Calculated properties

- PF$_{3}$ [#40]: DD-RSH-CAM theoretical band-gap energy 10.94 eV
- ordered Zn$_{0.25}$Hg$_{0.75}$Te [#38], on the lattice of CdHg3Te4: HSE06 theoretical band-gap energy 0.16 eV
- AgCdGaTe$_{3}$ [#8], Cm order with 57% unlike pairs: PBEsol0 theoretical band-gap energy 1.30 eV
- ordered AuAl$_{0.5}$Ga$_{0.5}$S$_{2}$ [#23]: evGW@r2SCAN theoretical band-gap energy 2.05 eV
- HfTi2PdNi3P4 [Pm], +2% biaxial strain in the (001) plane, other dimensions held: HSE06 theoretical band-gap energy 0.00 eV
- AuPdNiGa [#47]: HSE06 theoretical band-gap energy 0.00 eV
- EuNiCu$_{2}$ [#160]: HSE06 theoretical band-gap energy 0.00 eV
- Zr$_{3}$NbMg$_{2}$C$_{2}$ [#187]: HSE03 theoretical band-gap energy 0.00 eV